DFT results

Within rev-vdW-DF2, cyclo-CCH(O)CHCHCHCH adsorbed on Mo(111) is found to have a net charge of the adsorbed species by Bader analysis of -1.94 e, a ΔΦ (after minus before adsorption) at one adsorbate per 1.2 nm² of -0.32 eV and a largest harmonic frequency of the adsorbed species of 3067 cm^-1. SiMe3F adsorbed on bare Co(0001) (coverage 1.19 per nm², intact) was studied in r2SCAN+rVV10 (remark: at best metastable, as a reacted form is lower in r2SCAN+rVV10), where its net charge of the adsorbed species by Bader partitioning equals -0.06 e, its work function shift upon adsorption equals -1.10 eV and its absolute Hirshfeld spin moment of the adsorbate equals 0.04 μ_B. AlH2 on Al-terminated Al3Ta(110) was studied in rev-vdW-DF2, where its net charge of the adsorbed species by Bader analysis equals -0.38 e, its ΔΦ (after minus before adsorption) at one adsorbate per 1.4 nm² equals 0.20 eV and its largest harmonic frequency of the adsorbed species equals 1844 cm^-1. Within rev-vdW-DF2, adsorbed CH2CHCC on Ru(10-15) is found to have a net charge of the adsorbed species by Bader analysis of -0.84 e, a ΔΦ (after minus before adsorption) at one adsorbate per 1.35 nm² of -0.19 eV and a largest harmonic frequency of the adsorbed species of 3114 cm^-1. Within r2SCAN+rVV10, HNMe2 adsorbed on bare monoclinic HfO2(001) (coverage 0.95 per nm², intact) (remark: the surface is metastable, as it has a lower form) is found to have a net charge of the adsorbed species by Bader partitioning of 0.10 e and an adsorption-induced vacuum level shift of -1.00 eV. Ir(CCHCHCHCH)(CH2CHCHCH2) (with cyclic CCHCHCHCH) adsorbed on the Ir(111) slab was studied in rev-vdW-DF2, where its net charge of the adsorbed species by Bader analysis equals -0.21 e, its ΔΦ (after minus before adsorption) at one adsorbate per 1.61 nm² equals -1.14 eV and its largest harmonic frequency of the adsorbed species equals 3099 cm^-1. CH3NCNCH3 adsorbed on the Si-terminated CoSi2(111) surface precovered with 16.1 Si atoms/nm² (1.12 nm² cell) was studied in rev-vdW-DF2, where its net charge of the adsorbed species by Bader analysis equals -1.22 e, its adsorbate-induced work function change equals -0.40 eV and its largest harmonic frequency of the adsorbed species equals 3011 cm^-1. Within rev-vdW-DF2, atomic Ru adsorbed on Ru/Si-terminated CsCl-type RuSi(110) is found to have a net charge of the adsorbed species by Bader analysis of -0.67 e, a ΔΦ (after minus before adsorption) at one adsorbate per 0.97 nm² of -0.33 eV and a largest harmonic frequency of the adsorbed species of 189 cm^-1. Within rev-vdW-DF2, O3 adsorbed on Rh(111) precovered with 4.0 Cl per nm² (1.01 nm² cell) (remark: an adsorbed state may be short-lived; it may split as it lands) is found to have a net charge of the adsorbed species by Bader analysis of -0.78 e, an adsorbate-induced work function change of 0.36 eV and a largest harmonic frequency of the adsorbed species of 780 cm^-1. HfBr4 on unpassivated, bare Cu(111) (coverage 1.14 per nm², intact) was studied in r2SCAN+rVV10, where its net charge of the adsorbed species by Bader partitioning equals -0.26 e and its work function shift upon adsorption equals -0.14 eV. Within rev-vdW-DF2, CH3C(CH)NCHCHNC(CH2)CH3* on Al/Ni-terminated NiAl(110) is found to have a net charge of the adsorbed species by Bader analysis of -2.09 e, a ΔΦ (after minus before adsorption) at one adsorbate per 1.64 nm² of -0.94 eV and a largest harmonic frequency of the adsorbed species of 3064 cm^-1. Within r2SCAN+rVV10, AlMe3 adsorbed on α-quartz SiO2(10-10) with 7.6 vicinal silanols per nm² (coverage 0.76 per nm², intact) is found to have a net charge of the adsorbed species by Bader partitioning of 0.06 e and an adsorption-induced vacuum level shift of 0.22 eV. Within r2SCAN+rVV10, aniline adsorbed on Si(110), with one H on each top Si atom (coverage 0.80 per nm², intact) is found to have a net charge of the adsorbed species by Bader partitioning of 0.02 e and an adsorption-induced vacuum level shift of 0.15 eV. Within r2SCAN+rVV10, (benzene)(1,3-cyclohexadiene)ruthenium adsorbed on bare RuAl(110) (coverage 1.00 per nm², intact) (remark: partly dissociated, with a bond stretched by over 18%; at best metastable, as a reacted form is lower in r2SCAN+rVV10) is found to have a net charge of the adsorbed species by Bader partitioning of -1.13 e and a work function shift upon adsorption of -1.51 eV. SiClI on the Si-terminated PtSi(011) surface (axes b < a < c) was studied in rev-vdW-DF2, where its net charge of the adsorbed species by Bader analysis equals 0.13 e, its ΔΦ (after minus before adsorption) at one adsorbate per 1.58 nm² equals 0.21 eV and its largest harmonic frequency of the adsorbed species equals 480 cm^-1. Ta(CH3NCH2)(N(CH3)2) adsorbed on N-terminated ε-TaN(10-11) was studied in rev-vdW-DF2, where its net charge of the adsorbed species by Bader analysis equals -0.40 e, its ΔΦ (after minus before adsorption) at one adsorbate per 1.12 nm² equals -0.96 eV and its largest harmonic frequency of the adsorbed species equals 3016 cm^-1. Within r2SCAN+rVV10, AsH3 on mixed F/NH-terminated β-Si3N4(0001), 6.0 F and 6.0 NH per nm² (coverage 0.67 per nm², intact) is found to have a net charge of the adsorbed species by Bader partitioning of 0.05 e and an adsorption-induced vacuum level shift of -0.12 eV. Within rev-vdW-DF2, CH2CCHCC* on Al/Rh-terminated RhAl(110) is found to have a net charge of the adsorbed species by Bader analysis of -1.96 e, a ΔΦ (after minus before adsorption) at one adsorbate per 1.01 nm² of -0.29 eV and a largest harmonic frequency of the adsorbed species of 3074 cm^-1. AlMe3 adsorbed on bare GaN(10-10) (coverage 1.01 per nm², intact) was studied in r2SCAN+rVV10 (remark: partly dissociated, with a bond stretched by over 18%; at best metastable, as a reacted form is lower in r2SCAN+rVV10), where its net charge of the adsorbed species by Bader partitioning equals 0.30 e and its adsorption-induced vacuum level shift equals -0.22 eV. HfCp2Cl2 adsorbed on TiN(111), with a full layer of O in the places of the next N (coverage 1.08 per nm², intact) was studied in r2SCAN+rVV10 (remark: an idealized termination; a bond of the surface opens), where its net charge of the adsorbed species by Bader partitioning equals 0.15 e and its work function shift upon adsorption equals -1.88 eV. atomic Ni adsorbed on Ni/Si-terminated NiSi(111) was studied in rev-vdW-DF2, where its net charge of the adsorbed species by Bader analysis equals -0.32 e, its ΔΦ (after minus before adsorption) at one adsorbate per 1.16 nm² equals 0.00 eV and its largest harmonic frequency of the adsorbed species equals 222 cm^-1. Within r2SCAN+rVV10, the SiH2Cl2 + bare rutile TiO2(110) system (coverage 0.87 per nm², intact) (remark: at best metastable, as a reacted form is lower in r2SCAN+rVV10) is found to have a net charge of the adsorbed species by Bader partitioning of 0.06 e and an adsorption-induced vacuum level shift of -0.74 eV. AlMe2(OiPr) adsorbed on bare Si0.5Ge0.5(100), with buckled dimers (p(2×2)) (coverage 0.82 per nm², intact) was studied in r2SCAN+rVV10 (remark: one random arrangement of the alloy; at best metastable, as a reacted form is lower in r2SCAN+rVV10), where its net charge of the adsorbed species by Bader partitioning equals -0.14 e and its adsorption-induced vacuum level shift equals -0.46 eV. CH3N(C)CH2* on Al/Co-terminated CoAl(110) was studied in rev-vdW-DF2, where its net charge of the adsorbed species by Bader analysis equals -0.74 e, its ΔΦ (after minus before adsorption) at one adsorbate per 0.91 nm² equals -1.00 eV and its largest harmonic frequency of the adsorbed species equals 3036 cm^-1. ruthenocene on clean Pd(111) (coverage 0.95 per nm², intact) was studied in r2SCAN+rVV10, where its net charge of the adsorbed species by Bader partitioning equals 0.11 e and its work function shift upon adsorption equals -1.24 eV. NO adsorbed on a bare amorphous InGaZnO4 slab (coverage 0.86 per nm², intact) was studied in r2SCAN+rVV10 (remark: one small patch, and a learned potential made the glass; a bond of the surface opens), where its net charge of the adsorbed species by Bader partitioning equals -0.60 e, its adsorption-induced vacuum level shift equals -0.21 eV and its absolute Hirshfeld spin moment of the adsorbate equals 0.75 μ_B. Within r2SCAN+rVV10, AlMeCl2 adsorbed on bare α-Al2O3(0001) (coverage 0.73 per nm², intact) is found to have a net charge of the adsorbed species by Bader partitioning of 0.05 e and an adsorption-induced vacuum level shift of 0.12 eV. Within rev-vdW-DF2, CH3CH adsorbed on C54-TiSi2(111) with Si termination is found to have a net charge of the adsorbed species by Bader analysis of -1.30 e, a ΔΦ (after minus before adsorption) at one adsorbate per 1.36 nm² of -0.26 eV and a largest harmonic frequency of the adsorbed species of 3010 cm^-1. SiHI on Si-terminated NiSi2(111) was studied in rev-vdW-DF2 (remark: some starts fell apart, so it may be short-lived), where its net charge of the adsorbed species by Bader analysis equals 0.07 e, its ΔΦ (after minus before adsorption) at one adsorbate per 1.15 nm² equals 0.02 eV and its largest harmonic frequency of the adsorbed species equals 2080 cm^-1. C2H6 adsorbed on 4H-SiC(0001), with one OH on each top Si atom (coverage 1.02 per nm², intact) was studied in r2SCAN+rVV10 (remark: an idealized termination), where its net charge of the adsorbed species by Bader partitioning equals 0.00 e and its adsorption-induced vacuum level shift equals -0.01 eV. Within rev-vdW-DF2, SiFCH3 on Si-terminated NbSi2(10-12) is found to have a net charge of the adsorbed species by Bader analysis of -0.05 e, a ΔΦ (after minus before adsorption) at one adsorbate per 1.53 nm² of -0.20 eV and a largest harmonic frequency of the adsorbed species of 3026 cm^-1.